Computed values

The (100) face of BaMgAu (P4/nmm) (13.4 Å thick film) was studied in HSEsol, where its electron work function equals 2.86 eV. A (100)-cut slab of Nb8V2Mo (ca. 8 Å thick, in the ordered crystal's own setting) was studied in DFT-HSE06, where its electron work function equals 4.01 eV. Within DFT (LDA), the (110) face of VMn2Zn (P4/mmm) (8.2 Å thick film) (remark: doubtful) is found to have an electron work function of 4.81 eV. A (100)-cut slab of Pd4AgSn (roughly 8 angstroms thick, using the ordered phase's crystallographic axes, outermost palladium atoms replaced by nickel) was studied in DFT-HSE06 (remark: doubtful), where its electron work function equals 3.89 eV. The (010) face of Hf2ZrTiN2 (Amm2) (7.5 Å thick film) was studied in MS-PBEl, where its electron work function equals 3.43 eV. Within r2SCAN+SOC, the (110) face of Ca2Mg3La (P4/mmm) (11.0 Å thick film) is found to have an electron work function of 3.03 eV. The (100) surface of TiVAl2 (I4/mmm) (5.8 Å film) was studied in DFT-r2SCAN (remark: doubtful: the cells may be in different spin or electronic states, so their differences needn't come from the stated change), where its electron work function equals 4.20 eV. Within DFT-PBEsol, the (11-20) face of BaRh2Zn (R-3m) (8.8 Å thick film) is found to have an electron work function of 3.46 eV.